Computed values

compound, system, method, square root of the one-axis MSD of palladium atoms at 298 K calculated with the r²SCAN functional [angstrom]
orthorhombic PdGe, element: Pd, "r2SCAN, harmonic", 0.083